Simulation summary

When Hf6NbIr5 [Cmmm] is calculated with DFT (r2SCAN), the mean atomic volume is 17.6 Å³ per atom.

We ran DFT (r2SCAN) on WRh2Pt [I4/mmm] and found that its Fermi-level density of states g(EF) in the presence of SOC is 0.76 per eV per atom and its cohesive energy with SOC is 6.05 eV per atom.

We ran r2SCAN + spin-orbit coupling on Cs2Rb2CdSb2 [R-3m] and found that its VB spin splitting is 0.00 meV, its k-linear spin-splitting coefficient of the valence band is 0.00 eV Å, its spin splitting of the conduction band is 0.00 meV and its conduction-band spin-splitting coefficient α is 0.00 eV Å.

When Li2V2O3(PO4)2 [P21212] is calculated with hybrid DFT (HSE06), the computed VBM–CBM gap is 3.32 eV.

We ran r2SCAN+U shifted to the HSE06 gap on Li5Co3O8 [P1] and found that its computed E_onset − Eg is 0.04 eV, its direct absorption edge (α = 10 μm⁻¹) is 2.56 eV, its absorption coefficient at 589 nm from direct transitions is 0.00 per μm and its photovoltaic efficiency limit of a 0.5 μm film from direct optical transitions is 11.6 %.

We ran DFT (r2SCAN) on Ba2SrF6 [Immm] and found that its 5p-projected electron count per Ba site in the occupied bands is 5.9, its centre of gravity of the occupied Ba 5p states with respect to the top of the valence band is -8.08 eV, its 2p-projected electron count per F site in the occupied bands is 5.8 and its centre of gravity of the occupied F 2p states with respect to the top of the valence band is -0.71 eV.

We ran r2SCAN+rVV10 on Rb4BiH [Cmcm] and found that its VB1–VB2 splitting is 0.10 eV.

When Ti6AuBi [Pm-3] is calculated with DFT (r2SCAN), the magnitude of the spin contribution to the titanium magnetic moment in the presence of SOC is 0.35 Bohr magnetons.